Calculated properties

Formula & Space group & Method & Result \\
\hline
CeNiP2 & I-4m2, #119 & r2SCAN & D(EF) 0.51 per eV per atom \\
CaMnGeO4 & Pnma & r2SCAN+U & magnetization M 0.00 μB per atom \\
Nb3IrPt2 & P4/mmm & r2SCAN & per-atom electron population of the occupied Nb(4d) states 4.2; occupied Nb 4d band center relative to the Fermi level -2.58 eV; per-atom electron population of the occupied Ir(5d) states 7.8; occupied Ir 5d band center relative to the Fermi level -3.31 eV; per-atom electron population of the occupied Pt(5d) states 8.8; occupied Pt 5d band center relative to the Fermi level -4.08 eV \\
InScTiZr & P4/nmm, #129 & r2SCAN & enthalpy of formation -0.22 eV/atom \\
Ba2CuGe3Pd4 & P-4m2, #115 & r2SCAN & bare intraband plasma frequency ħω_p 4.39 eV; lowest bare plasma energy over all polarisations 3.00 eV; lowest plasmon energy 12.06 eV; localized surface plasmon resonance quality factor −ε1/ε2 at 633 nm 0.47; opaque-surface solar absorptance α_sol 39 %; fraction of daylight transmitted by a 10-nm-thick film 42 % \\
Li2RaSiS4 & I-42m & r2SCAN shifted to the HSE06 gap & direct absorption edge (α = 1 μm⁻¹) 4.93 eV; theoretical absorption onset relative to the band gap 1.10 eV; direct absorption edge (α = 10 μm⁻¹) 5.07 eV; direct contribution to the absorption coefficient at 589 nm 0.00 per μm; η_max of an ideal 0.5 μm thick solar cell (direct transitions only) 0.0 % \\
GdYAg2O4 & P-3m1 & r2SCAN & valence-band hole effective mass within the ab plane 2.3 m0; hole effective mass along [001] 12 m0 \\
Hf8MoPt2 & C2/m & r2SCAN & electric field gradient (EFG) Vzz at molybdenum nuclei -8.79 ×10²¹ V/m²; Mo-site field-gradient asymmetry parameter 0.82; magnitude of e²qQ/h at the Mo site 4.67 MHz; highest NQR transition frequency for Mo 1.27 MHz \\